Computed values

With r2SCAN meta-GGA, we obtain for WTe$_{3}$O$_{12}$ in P-1 a magnetization M of 0.00 μB per atom.
With r2SCAN meta-GGA, we obtain for Y4Ni3Ge in Pm a magnetization M of 0.00 μB per atom.
With r2SCANh, we obtain for Ga$_{2}$BAs$_{3}$O$_{12}$ in P6$_{3}$/m a magnetization M of 0.00 μB per atom.
With r2SCAN+U, we obtain for Na4NiO4 in P-1 a magnetization M of 0.00 μB per atom.
Calculations on WNiCa$_{2}$O$_{6}$ in Fm-3m with r2SCAN+U yield a magnetization M of 0.00 μB per atom.
With r2SCAN meta-GGA, we obtain for Sn$_{5}$GaNiLa$_{2}$ in Amm2 a magnetization M of 0.00 μB per atom.
With r2SCAN meta-GGA, we obtain for Sr2MgReO6 in C2/m a magnetization M of 0.10 μB per atom.
With r2SCAN+rVV10, we obtain for AlNdCaO$_{4}$ in Cmcm (remark: 4f moments left out) a magnetization M of 0.00 μB per atom.
Calculations on Li$_{2}$KAs in Pmmn with r2SCAN+rVV10 yield a magnetization M of 0.00 μB per atom.
Calculations on CdCaSeS in P3m1 with r2SCAN+rVV10 yield a magnetization M of 0.00 μB per atom.
Calculations on SiP2O7 in P63/m with r2SCAN meta-GGA yield a magnetization M of 0.00 μB per atom.
With r2SCAN+rVV10, we obtain for La5SbTe4 in R-3m a magnetization M of 0.00 μB per atom.
With r2SCAN meta-GGA, we obtain for Tb5Ru2Te2 in Cmce (remark: 4f moments left out) a magnetization M of 0.00 μB per atom.
With HSE06 hybrid DFT, we obtain for SrCaSi in Pnma a magnetization M of 0.00 μB per atom.
With r2SCAN meta-GGA, we obtain for ZrCe$_{7}$O$_{16}$ in P4/mmm a magnetization M of 0.00 μB per atom.
With r2SCAN meta-GGA, we obtain for Zr$_{2}$SiSb$_{3}$ in P2$_{1}$/m a magnetization M of 0.00 μB per atom.